Simulation summary

[r²SCAN] NiSi (Pnma, No. 62), pair of substitutional Ge on the Si site and off-centre substitutional C on the Ni site, MnP-type, supercell with 96 lattice sites, 3.04 Å apart after relaxation, sites 2.39 Å apart in the perfect lattice, no host neighbours in common, C next to 4 Si and 1 Ni atoms: relaxation volume difference ΔΩ_rel (pair minus sum of isolated defects) = -0.5 Å³, maximum host-atom displacement = 0.59 Å, partial charge on germanium from Bader analysis = 0.29 e, shortest Ge-Ni interatomic distance = 2.31 Å, displacement of Ge from the ideal lattice site = 0.05 Å, partial charge on carbon from Bader analysis = -2.52 e
[r²SCAN] Ru (P6₃/mmc, No. 194), Ti_Ru-B_i pair, supercell of 96 sites, pair distance 3.31 Å, 3 shared host neighbours, B with 6 neighbouring Ru: relaxation volume difference ΔΩ_rel (pair minus sum of isolated defects) = -0.1 Å³, maximum host-atom displacement = 0.13 Å, partial charge on titanium from Bader analysis = 1.43 e, shortest Ti-Ru interatomic distance = 2.65 Å, displacement of Ti from the ideal lattice site = 0.02 Å, partial charge on boron from Bader analysis = -0.05 e